Simulation summary

## cubic K4 O12 Pu3 Zn1 in Im-3m
r²SCAN shifted to the HSE06 gap results
direct absorption coefficient at 589 nm: 7.0 per μm
limiting efficiency of a 0.5-micrometre-thick solar cell based on the direct absorption spectrum: 20.4 %

## cubic sodium selenoantimonate
r²SCAN+rVV10 shifted to the HSE06 gap results
direct absorption coefficient at 589 nm: 0.039 per μm
limiting efficiency of a 0.5-micrometre-thick solar cell based on the direct absorption spectrum: 9.8 %